Within r2SCAN-D4/SMD//B3LYP-D4, the aqueous cleavage of the B-O bond of B(OH)2-OSi(OH)3 (a cluster model of borosilicate glass) by water (helped by NH4⁺) (3 additional explicit waters, etchant concentration 1 mol/L, associative mechanism, alternative to the lowest-energy path located) (remark: this method missed its lab check) is found to have a Gibbs energy barrier at 25 °C (largest rise from the reactants or any minimum reached first) of 56.2 kJ/mol.

A Zn atom (bonded to 4 O; 3.63 Å from the defect) at an O vacancy holding one H (charge -1; as H on metal; the missing O was bonded to 2 In and 2 Zn; nearest metals Zn at 1.9 Å, Zn at 2.0 Å, In at 2.2 Å, In at 2.4 Å and Zn at 3.3 Å) in amorphous In-Zn-O with In:Zn = 1:2 was studied in r2SCAN (remark: not checked against measurements; a learned potential made the glass; it may ionize in a larger cell; metals trap two of the electrons, and in HSE06 such forms are almost never as stable as charge +1; without the cell's charged background, about 0.2 eV higher per unit of positive charge; with the core hole its sign may differ), where its initial-state Zn 1s binding-energy shift (relative to its element's mean in the defect-free film) equals 0.03 eV and its initial-state Zn 1s binding-energy shift (relative to the same atom without the defect) equals 0.06 eV.

Within ωB97M-V//ωB97X-D3(BJ), the gas-phase dissociation dmbd⁺ → CH3C(CH2)C(CH)CH3⁺ (rearranged) + H (parent molecule: 2,3-dimethyl-1,3-butadiene) (remark: not checked against measurements) is found to have a dissociation energy at 0 K of 2.45 eV.

Within r2SCAN-D4//ωB97X-D3(BJ), the gas-phase ion-pair formation e⁻ + PMe2Ph → PMePh⁺ + CH3⁻ + e⁻ (remark: not checked against measurements) is found to have a thermochemical threshold energy at 0 K of 10.05 eV.

A freestanding 0.7 nm (10-10) film of Ru (P63/mmc) (6-layer slab, Ru-terminated on both sides with an as-cut outer interlayer spacing of 0.78 Å, ordered N adlayer on the top surface at 8.7 atoms/nm², transport along [0001] at 300 K) was studied in PBEsol on rescaled r2SCAN geometries (remark: not checked against measurements; functionals differ widely on its moments), where its ballistic conductance per width equals 6.78 G₀/nm, its ballistic conductance per cross-sectional area equals 0.751 ×10¹⁵ S/m², its ratio to the bulk's ballistic conductance per area equals 0.444, its ratio to the bulk's conductivity (at the same constant relaxation time) equals 0.160, its share of the ballistic conductance in the majority spin channel equals 56 % and its ratio to the clean film's ballistic conductance (along the same crystal direction) equals 0.521.

gaseous NiCl2(thf) (thf: tetrahydrofuran) was studied in PBE0-D3(BJ), where its energy of the broken-symmetry singlet relative to the triplet equals 54.0 kJ/mol.

The reaction N-H* + MoO2Cl2 → N-MoO2Cl* + HCl at a full inhibitor layer of benzoic acid (bound by PhCOOH + NH2* → C7H5O2* + NH3; 4.3 per nm²), less one molecule per cell, on amorphous Si3N4 surface with 4.3 NH2 nm⁻² and 4.3 NH nm⁻² (lateral cell area: 1.16 nm²) was studied in HSE06-D3(BJ)//r2SCAN+rVV10 (remark: not checked against measurements; its edge-sharing tetrahedra may be unusually reactive; one patch of a glass that a learned potential made; the slab has a lower form), where its reaction energy (from the separated reactants to the adsorbed products) equals 0.08 eV and its reaction energy (from the separated reactants to the separated products) equals -0.06 eV.

A Ga atom (bonded to 5 O; 2.61 Å from the defect) at an O vacancy holding two H (charge +2; as one H on metal and a hydroxyl; the missing O was bonded to 2 In, 1 Ga and 1 Zn; nearest metals Ga at 2.0 Å, In at 2.2 Å, Zn at 2.5 Å, In at 2.5 Å and Zn at 3.2 Å) in a-InGaZnO4 was studied in HSE06 on r2SCAN geometries (remark: such values missed their lab check; a learned potential made the glass), where its quadrupole coupling C_Q of ⁷¹Ga equals 16.4 MHz.

the gas-phase reaction Ti(vinyl)4 → TiH(vinyl)3 + C2H2 was studied in PBE0-D3(BJ) (remark: not checked against measurements), where its reaction enthalpy at 298 K equals 178.8 kJ/mol and its reaction entropy at 298 K and 1 bar equals 89 J/(mol K).

the gas-phase dissociative electron attachment e⁻ + SnCl2(OtBu) → SnCl(OtBu) + Cl⁻ was studied in ωB97M-V//ωB97X-D3(BJ) (remark: not checked against measurements), where its thermochemical threshold energy at 0 K equals -1.73 eV.

Fe-doped polar orthorhombic ZrO2 (Pca2₁) with Fe on 18.8% of cation sites and charge-compensating vacancies on 4.69% of O sites (zero pressure, one Zr26Fe6O61 SQS) was studied in r2SCAN+rVV10 (remark: not checked against measurements), where its Hill bulk modulus equals 149 GPa and its Hill shear modulus equals 72 GPa.

The reaction O-H* + Zr(NMe2)4 → O-Zr(NMe2)3* + HNMe2 (first ligand exchange) on a-Ta2O5 surface, OH coverage 4.7 nm⁻² (1.27 nm² slab cell) was studied in r2SCAN+rVV10 (remark: this method missed its lab check on barriers; a barrierless path may exist; a lower path may exist; one patch of a glass that a learned potential made; other bonds change too), where its overall barrier (largest rise from any state to a later one, desorption included) equals 0.41 eV.

Within harmonic transition-state theory on optB88-vdW//rev-vdW-DF2, the reaction AlH(CH3)2* → Al(CH3)2* + H* on Al/Ni-terminated NiAl(110) (remark: the same calculation in rev-vdW-DF2 missed its lab check on barriers) is found to have a log10 of the forward rate constant in s⁻¹ (200 °C) of 12.7, a log10 of the forward rate constant in s⁻¹ (300 °C) of 12.8, a log10 of the forward rate constant in s⁻¹ (400 °C) of 12.9, a log10 of the backward rate constant in s⁻¹ (300 °C, per site at unit coverages) of 11.7 and a log10 of the reaction probability per collision from the gas (300 °C) of 0.0.

Within scalar-relativistic PBE0, the lithium–molybdenum neutral-atom pair in isolation (lowest-energy state found, with respect to the isolated atoms) (remark: not checked against measurements) is found to have an interaction energy (2.4 Å apart) of -0.592 eV.

An O atom (in CH3O3S; bonded to S; one of 2 alike) of the adsorbed product of the step OH* + MeSO3H → O3SMe* + H2O on amorphous SiO2 with 4.1 OH per nm² (coverage 0.69 per nm²) was studied in PBEsol ΔSCF on r2SCAN+rVV10 geometries (remark: its lab check passed, but had no case like this; one small patch, and a learned potential made the glass; the surface is metastable, as it has a lower form; the product may have lower forms), where its core-level O 1s binding energy (from the vacuum level of the adsorbate-free surface, calibrated to one measured line) equals 538.21 eV and its core-level O 1s binding-energy shift (relative to the substrate's own line) equals 0.05 eV.

the reaction CH3C(O)2CHC(CH3)O* + O* → CH3C(O)2CHC(CH2)O* + OH* on Mo(110) was studied in RPBE//rev-vdW-DF2 (remark: the barrier may be too low, as DFT didn't follow the whole path), where its activation barrier from the separately adsorbed reactants equals 1.31 eV.

The reaction GeH4(g) → GeH3* + H* (dissociative adsorption) at the two atoms of one dimer (bare Si and bare Si) on clean Si(001)-(2×1) with one subsurface Ge atom just below the reaction site (2.36 nm² slab cell) was studied in RPBE//r2SCAN+rVV10 (remark: not checked against measurements), where its adsorption energy before reaction (negative if bound) equals -0.05 eV and its reaction energy (from the separated reactants to the product) equals -1.81 eV.

gaseous PtCl3 (name: platinum trichloride) was studied in ωB97M-V//ωB97X-D3(BJ), where its Pt 5d share of the extra electron's orbital in the relaxed anion equals 62 %, its Cl 3p share of the extra electron's orbital in the relaxed anion equals 38 % and its root-mean-square radius of the extra electron's orbital in the relaxed anion equals 1.8 Å.

N on an outer site of S in free-standing monolayer TiS3 was studied in dielectric-dependent range-separated hybrid r2SCAN, where its highest stable charge equals 0.00 e and its lowest stable charge equals -1 e.

Within transition-state theory on optB88-vdW//r2SCAN+rVV10, the reaction O-H* + HfI4 → O-HfI3* + HI at a full inhibitor layer of acetylacetone (enol) (bound by Hacac + OH* → C5H7O2* + H2O; 3.3 per nm²), less one molecule per cell, on amorphous HfO2 with 6.7×10¹⁴ OH/cm² (at a gas pressure of 10 Pa, in a 1.19 nm² simulation cell) (remark: not checked against measurements; one patch of a glass that a learned potential made; the separated products may be too high; with estimated vibrations) is found to have a Arrhenius activation energy of desorption of the gaseous product (250 °C) of 0.45 eV and a log10 of the rate constant of desorption of the gaseous product in s⁻¹ (250 °C) of 11.1.

Within HSE06, Cl on O's site in amorphous In-Ga-Zn oxide (In:Ga:Zn = 1:3:2) (at an O site originally bonded to Ga at 1.79 Å, Zn at 1.94 Å, Zn at 2.10 Å, In at 2.41 Å, Fermi level at the conduction band minimum, against ½Cl2 and ½O2) (remark: a learned potential made the glass; not checked against measurements; one site in one model; the ion has left its site, so it's more like an interstitial near a neutral vacancy) is found to have a formation energy (charge -1) of 2.02 eV.

Within HSE06-D3//r2SCAN+rVV10, S/Si(100)-p(2×2) (bare surface, buckled dimers) (surface coverage 0.85 /nm²) (remark: the same calculation in r2SCAN+rVV10 missed its lab check) is found to have an adsorption energy (negative if bound) of -4.90 eV.

An O atom (bonded to 2 Si at 1.62 to 1.63 Å with an angle of 147°; 3.2 Å from the defect's centre; 3.8 Å into the amorphous SiO2 from the interface at the Si face (0001) of 4H-SiC) at a Si dangling bond (backed by three O) (charge 0; spin moment 1 μB; 4.6 Å into the amorphous SiO2 from the interface at the Si face (0001) of 4H-SiC) in a stack of SiO2/4H-SiC (polar faces) was studied in PBEsol ΔSCF on HSE06 geometries (remark: atoms' shifts narrowly missed their lab check; one small model of the interface), where its initial-state part of the O 1s shift (relative to the same atom without the defect) equals 0.01 eV and its final-state (screening) part of the O 1s shift (relative to the same atom without the defect) equals -0.02 eV.

Ge-doped wurtzite GaN with Ge on 12.5% of cation sites and charge-compensating vacancies on 4.17% of cation sites (zero pressure, one Ga40Ge6N48 SQS) was studied in HSE06 (remark: the same calculation in r2SCAN+rVV10 missed its lab check), where its optical permittivity perpendicular to c equals 5.06 and its optical permittivity along c equals 5.19.

an atomic carbon overlayer on the silicon-terminated (021) face of C49-TiSi2 (unit cell with a < c < b) (simulation cell of 1.36 nm² in the surface plane) was studied in RPBE//rev-vdW-DF2 (remark: not checked against measurements), where its mean formation energy per adsorbate (0.7 per nm², against CH4(g) and H2(g)) equals 1.63 eV, its mean formation energy per adsorbate (2.2 per nm², against CH4(g) and H2(g)) equals 1.63 eV, its mean formation energy per adsorbate (3.7 per nm², against CH4(g) and H2(g)) equals 1.64 eV, its mean formation energy per adsorbate (5.9 per nm², against CH4(g) and H2(g)) equals 2.03 eV and its mean formation energy per adsorbate (7.4 per nm², against CH4(g) and H2(g)) equals 2.12 eV.

Within rev-vdW-DF2, Mo(PF3)6 adsorbed on (112)-oriented, Si-terminated tetragonal MoSi2 after predeposition of 15.7 Si atoms per nm² (simulation cell of 1.65 nm² in the surface plane) (remark: the surface itself rearranges; the layer rearranges into a lower form than its reference; the search may have missed a lower arrangement of the layer; the layer is metastable) is found to have a net Bader charge on the adsorbate of -0.13 e, a work function change on adsorption of 0.19 eV and a highest harmonic wavenumber of the adsorbate of 907 cm-1.

Within RPBE on rescaled rev-vdW-DF2 geometries, subsurface interstitial N under the Rh(100) surface (1.7 N atoms/nm², most stable site 2.15 to 4.3 Å deep) (remark: the same calculation in rev-vdW-DF2 missed its lab check on pure metals) is found to have an absorption energy (N taken from gaseous NH3 minus 3/2 H2, negative if exothermic) of 2.80 eV and an energy relative to N on the surface of 2.09 eV.

the gas-phase dissociative ionization e⁻ + LaCl3(SMe2) → LaCl2(SMe2)⁺ + Cl + 2 e⁻ was studied in ωB97M-V//ωB97X-D3(BJ) (remark: not checked against measurements), where its thermochemical threshold energy at 0 K equals 10.65 eV.

A Si vacancy in CoSi2 (Fm-3m) was studied in r2SCAN, where its relaxation volume (192-site supercell) equals -5.3 Å³ and its distance from the vacant site to the nearest Co atom equals 2.15 Å.

an unsupported (010) nanosheet comprising 6 cationic layers of m-Hf0.5Zr0.5O2 (P21/c) (Hf planes alternating with Zr planes, HF coverage: 1 per 27 Å² cell on each face) was studied in r2SCAN+rVV10 (remark: not checked against measurements), where its surface stress along the cell's 5.11 Å edge (positive if tensile) equals 0.82 N/m, its surface stress perpendicular to the cell's 5.11 Å edge (positive if tensile) equals 1.69 N/m and its magnitude of the shear surface stress along the cell's 5.11 Å edge equals 1.53 N/m.

HfO2, polar orthorhombic Pca21 structure, O sublattice 1.56% vacant with no charge compensation (Hf32O63 supercell, zero stress) was studied in PBEsol (remark: not checked against measurements), where its Hill bulk modulus equals 217 GPa and its Hill shear modulus equals 112 GPa.

the gas-phase dissociative ionization e⁻ + SbH2Me → SbH2 + CH3⁺ + 2 e⁻ was studied in ωB97M-V//ωB97X-D3(BJ) (remark: not checked against measurements), where its thermochemical threshold energy at 0 K equals 12.12 eV.